Crystal; Symmetry; System; Theory; Remark; ¹³C isotropic hyperfine parameter a_iso [MHz]; b(¹³C) (where A∥ = a + 2b) [MHz]; Spin density integrated over the atom's Voronoi cell [electrons]; Local s-channel spin population (PAW-sphere projection) [electrons]; PAW-sphere p spin population of the atom [electrons]
4H-SiC; P63mc; P on C's site next to P on Si's site, 4H polytype, charge +1, spin 1/2, on the hexagonal site of C and the quasi-cubic site of Si, about Cs symmetry, nucleus: C with 1 P at 1.79 Å and 3 Si at 1.90 to 1.93 Å, 1.79 Å from the atom with the most spin, mean of 2 alike; hybrid DFT (HSE06); this charge is never the stable one; 27.1; 2.01; 0.031; 0.004; 0.004
diamond (C); -; As substitutional complexed with a N substitutional, charge +1, spin 1/2, about Cs symmetry, nucleus: C with 4 C at 1.53 to 1.55 Å, 2.34 Å from the atom with the most spin; hybrid DFT (HSE06); -; 24.5; 2.41; 0.021; 0.003; 0.010